Computed values

At the HSE06+SOC level, holes in BaSc2S4 (Pnma) shows a maximum PF/τ at room temperature with a Seebeck coefficient of at least 100 μV/K in magnitude of 5.1 ×10¹⁰ W/(m K² s).
According to r²SCAN+SOC, holes in anatase TiO2 (I41/amd) has a peak relaxation-time-normalized power factor at room temperature of 21 ×10¹⁰ W/(m K² s), a peak relaxation-time-normalized power factor at 600 K of 56 ×10¹⁰ W/(m K² s) and a peak relaxation-time-normalized power factor at 900 K of 81 ×10¹⁰ W/(m K² s).
At the HSE06+SOC level, electrons in Hg(NO3)(OH) (P21/c) shows a peak relaxation-time-normalized power factor at room temperature of 3.5 ×10¹⁰ W/(m K² s), a peak relaxation-time-normalized power factor at 600 K of 9.6 ×10¹⁰ W/(m K² s) and a peak relaxation-time-normalized power factor at 900 K of 17 ×10¹⁰ W/(m K² s).
At the HSE06+SOC level, holes in CaBiO3 (R3) shows a peak relaxation-time-normalized power factor at room temperature of 14 ×10¹⁰ W/(m K² s), a peak relaxation-time-normalized power factor at 600 K of 22 ×10¹⁰ W/(m K² s) and a peak relaxation-time-normalized power factor at 900 K of 23 ×10¹⁰ W/(m K² s).